Calculated properties

- LiNbO3 [R3c], structure type LiNbO3, tensile axis ∥ [10-1-1], other σij = 0: r2SCAN transverse strain (perpendicular to the load and to [-12-10], at 11.2% tensile strain) -2.1 %, transverse strain (perpendicular to the load and to [-12-10], at 12.5% tensile strain) -2.2 %
- Ce-substituted Pca2₁ HfO2, 6.25% of cation sites, ε = -1% (biaxial), (111) film, Hf30Ce2O64 SQS supercell, uniform P reversal, spacer and polar layers trading places: LDA (remark: not checked against measurements) energy of the reversed state relative to the start, with the dopants left in place 0.0 meV per formula unit, spontaneous polarization (half the charge switched along c) 55.4 μC/cm²
- amorphous HfO2 with 6.7 OH per nm², reaction O-H* + MoO2Br2 → O-MoO2Br* + HBr, 1.19 nm² cell: optB88-vdW//r2SCAN+rVV10 (remark: r2SCAN+rVV10 missed its lab check on barriers; one patch of a glass that a learned potential made) activation barrier (from the adsorbed state) 0.89 eV, transition-state energy (relative to the separated reactants) -0.88 eV
- polar orthorhombic (Pca21) HfO2 with Co on 6.25% of the cation sites and compensating vacancies on 3.12% of the O sites, at zero stress, one Hf30Co2O62 SQS realization, spatially uniform switching, roles of polar and spacer layers exchanged: LDA (remark: the same calculation in r2SCAN+rVV10 missed its lab check; real films switch at far lower fields) intrinsic coercive field from the path's steepest slope (forward) 12.6 MV/cm, intrinsic coercive field from the path's steepest slope (backward) 8.4 MV/cm
- gaseous titanium tetraiodide (TiI4), Ti atom (bonded to 4 I), isolated molecule: r2SCAN on r2SCAN+rVV10 geometries Bader charge of Ti (ground state) 1.62 e, Bader charge of Ti (with the core hole, counting its charge) 1.28 e
- Sn–O bond cleavage in Sn(OH)3-OSn(OH)3 (a cluster model of SnO2) by H3PO4 in aqueous solution, 3 additional explicit waters, etchant concentration 1 mol/L, via initial coordination of the entering group to the metal: ωB97M-V/SMD//B3LYP-D4 (remark: this method missed its lab check; includes the metal's uptake of water; the metal may hold too few waters; forms with a further bridge, which can be much lower, were left out) Gibbs energy of the reactant complex relative to the separated reactants (25 °C) -42.0 kJ/mol, Gibbs energy of the first transition state relative to the separated reactants (Sn-O forms and H transfer, 25 °C) -28.3 kJ/mol, Gibbs energy of the first intermediate relative to the separated reactants (with the bond whole and a new group other than water on the metal, 25 °C) -46.1 kJ/mol, Gibbs energy of the second intermediate relative to the separated reactants (with the bond whole and a new group other than water on the metal, 25 °C) -97.9 kJ/mol, Gibbs energy of the product complex relative to the separated reactants (25 °C) -48.8 kJ/mol
- slab model of the orthorhombic Pca21 Hf0.5Zr0.5O2 (010) surface (free-standing, 8 cation layers), 2 H2O adsorbed for every 27 Å² of each face, alternately stacked Hf and Zr planes, polar direction parallel to c: r2SCAN+rVV10 (remark: the same calculation in HSE06 missed its lab check; sensitive to the arrangement of H; the k-mesh can miss a band edge) ionisation energy (from the bulk band edge, mean of both faces) 6.99 eV
- amorphous Si3N4 with 4.3 NH2 and 4.3 NH per nm², reaction N-H* + AlH3(NMe3) → N-AlH2(NMe3)* + H2 (AlH3(NMe3) = trihydrido(trimethylamine)aluminium), 1.16 nm² cell: r2SCAN+rVV10 (remark: this method missed its lab check on barriers; its edge-sharing tetrahedra may be unusually reactive; one patch of a glass that a learned potential made; the slab has a lower form) activation barrier (from the adsorbed state) 1.18 eV, transition-state energy (relative to the separated reactants) 0.08 eV
- monoclinic ZrO2, H_i-V_Zr pair, charge -3, atom: O with 1 H at 0.99 Å and 2 Zr at 2.09 to 2.18 Å, 1.0 Å from the defect: r2SCAN Bader charge of O (ground state) -1.35 e, change in the Bader charge of O (from the perfect crystal) -0.05 e
- post-reaction complex of the ligand exchange Rh(CH2CHCH2)(CO)2 + SiH2Cl2 → RhCl(CO)2 + SiH2ClCH2CHCH2 in the gas phase, singlet spin state: r2SCAN-D4//ωB97X-D3(BJ) (remark: not checked against measurements) enthalpy at 298 K relative to the separated reactants -2.3 kJ/mol
- gaseous C6H4F (SMILES Fc1cc[c]cc1): ωB97M-V//ωB97X-D3(BJ) (remark: not checked against measurements) adiabatic electron affinity 1.34 eV
- silicon-rich amorphous SiN:H containing 13 at.% hydrogen (modeled as Si52N56H16), reaction Si-N + HF → Si-F + H-N of one molecule with one Si-N bond, one Si–N bond (1.75 Å) chosen for a low-lying TS, with 3 N and 1 Si around the attacked Si and 3 Si around the leaving N, whose other bonds lie at 113° and 116° to it: PBE0-D3(BJ) on r2SCAN+rVV10 geometries (remark: the glass is a bond-switching model) theoretical gap of the cell at Γ (before the molecule comes) 4.09 eV, theoretical gap of the cell at Γ (with the molecule beside it, before it reacts) 4.08 eV
- AlN(10-10) with each topmost Al capped by one NH2 and each topmost N by one H, etch step *Al + *NH2 + HF(g) + H2O(g) → *Al-F + H2O(g) + NH3(g) (HF turning NH2 into NH3, with H2O as the proton's relay), lateral cell size: 0.93 nm²: transition-state theory on rev-vdW-DF2//r2SCAN+rVV10 (remark: not checked against measurements) log10 of the rate constant of crossing the barrier in s⁻¹ (from an intermediate, 25 °C) 5.4, log10 of the rate constant of crossing the barrier in s⁻¹ (from an intermediate, 250 °C) 8.6, log10 of the rate constant of crossing the barrier in s⁻¹ (from an intermediate, 600 °C) 10.3
- cyclo-CCCH2CH2CCH(O)CH2CH2 adsorbed on Ir(211): rev-vdW-DF2 shortest bond from adsorbate O to surface Ir 1.95 Å, shortest bond from adsorbate C to surface Ir 2.06 Å, O-C bond length within the adsorbate 1.43 Å, longest C-C bond length within the adsorbate 1.56 Å
- the aqueous equilibrium [WO2Cl(OH)(H2O)2] ⇌ [WO2Cl(OH)2(H2O)]⁻ + H⁺: PBE0-D3(BJ)/SMD//B3LYP-D4 with no outer waters and a literature proton hydration energy (remark: the same calculation in ωB97M-V/SMD missed its lab check; the method's mean absolute error on like measurements is 4.1 log units) pKa at 25 °C 0.4
- amorphous sp² network of BN, one Ar atom, most favorable site in one cell, center to nearest glass atom 3.15 Å before insertion, shortest contact after insertion 3.16 Å for Ar–B: r2SCAN on r2SCAN+rVV10 geometries (remark: not checked against measurements; the glass is a bond-switching model) solution energy (from the free gas, negative if bound) -0.01 eV